Simulation summary

* α-cristobalite SiO2(101) with 4.9 single silanols per nm², reaction O-Ge(OEt)3* + H2O → O-Ge(OH)(OEt)2* + EtOH (co-reactant's ligand exchange; following O-H* + Ge(OEt)4 → O-Ge(OEt)3* + EtOH; the grafted Ge is bonded to one O of the surface), 1.63 nm² cell: r2SCAN+rVV10 lower bound on the magnitude of the unstable-mode frequency at the transition state 489 cm⁻¹
* dimerized silicon (100)-(2×1) whose dimers each carry one hydrogen atom and one OH group, the latter always on the same side of the row, reaction O-H* + Ta(NMe2)5 → O-Ta(NMe2)4* + HNMe2 (first ligand exchange), cell area 1.18 nm²: r2SCAN+rVV10 (remark: so low a frequency is only rough) lower bound on the magnitude of the unstable-mode frequency at the transition state 197 cm⁻¹
* β-Si₃N₄(0001) terminated with 6.0 NH₂ and 6.0 NH groups per nm², reaction Si-N-H* + AlCl3 → Si-N-AlCl2* + HCl (next cycle's ligand exchange; following N-H* + SiCl4 → N-SiCl3* + HCl and then N-SiCl3* + NH3 → N-SiCl2(NH2)* + HCl and then N-SiCl2(NH2)* + NH3 → N-SiCl(NH2)2* + HCl and then N-SiCl(NH2)2* + NH3 → N-Si(NH2)3* + HCl; the grafted Si is bonded to one NH of the surface), cell area 1.50 nm²: r2SCAN+rVV10 (remark: so low a frequency is only rough) lower bound on the magnitude of the unstable-mode frequency at the transition state 72 cm⁻¹
* H-covered Ge(001)-2×1, reaction Ge2H6(g) + H* → GeH3* + GeH4(g) (exchange with a surface group; the molecule's Ge atom gives one of its own H atoms to the leaving group, and takes the surface's) at a surface Sn atom next to Ge, 2.56 nm² cell: r2SCAN+rVV10 ν_i(TS), lower bound 236 cm⁻¹
* slab of Ge(111) whose top-layer atoms are each capped with one H, etch step (*Ge)SiHF2 → *GeF + SiHF(g) (SiHF leaving), cell area 1.25 nm²: r2SCAN+rVV10 (remark: the saddle covers only part of the step; the saddle may be that of another motion; so low a frequency is only rough) lower bound on the wavenumber of the unstable (imaginary) mode at the TS 56 cm⁻¹